Computed values

| formula | space group | functional | remark | result |
|---|---|---|---|---|
| HoNaS₂ | R3̄m, #166 | HSE06 | not the ground state | magnetization M 1.00 Bohr magnetons per atom |
| PdFe₅Cr | R3m, #160 | r2SCAN | doubtful | calculated band gap Eg 0.00 eV |